Stillinger-Weber (force field) run on Cd1 Hg1 S1 Te1 (space group #156), +0.5% uniaxial strain parallel to [0001] finished: cell volume per atom = 29.2 Å³/atom